First-principles data

| Formula | Symmetry | Theory | Result |
|---|---|---|---|
| LiLaSnP2 | P21/m | r²SCAN | mass per unit volume 4.74 g/cm³; E_compound − E_competing phases 58 meV per atom; cohesive energy per atom 4.02 eV atom⁻¹; D(E_F) 0.10 per eV per atom |
| CaOs2 | P63/mmc | r²SCAN | mass per unit volume 13.18 g/cm³; cohesive energy per atom 6.04 eV atom⁻¹; D(E_F) 0.81 per eV per atom |
| Ba2TiNbO6 | Fm-3m | PBE | mass per unit volume 6.29 g/cm³; E_compound − E_competing phases -16 meV per atom; cohesive energy per atom 6.47 eV atom⁻¹; D(E_F) 0.23 per eV per atom |
| PdBe3 | P63/mmc | r²SCAN | mass per unit volume 5.70 g/cm³; cohesive energy per atom 4.18 eV atom⁻¹; D(E_F) 0.258 per eV per atom |
| TaOsB | Pnma | PBE | mass per unit volume 16.73 g/cm³; E_compound − E_competing phases 122 meV per atom; cohesive energy per atom 8.03 eV atom⁻¹; D(E_F) 0.60 per eV per atom |
| BaZn2(BO3)2 | P212121 | r²SCAN | mass per unit volume 4.61 g/cm³; E_compound − E_competing phases 0 meV per atom; cohesive energy per atom 5.56 eV atom⁻¹ |
| ScRh4Al3 | I4/mmm | r²SCAN | mass per unit volume 7.97 g/cm³; cohesive energy per atom 5.73 eV atom⁻¹; D(E_F) 0.228 per eV per atom |
| Y3Ni2Ge3Si | P-62m | r²SCAN | mass per unit volume 6.10 g/cm³; E_compound − E_competing phases 43 meV per atom; cohesive energy per atom 5.05 eV atom⁻¹; D(E_F) 0.35 per eV per atom |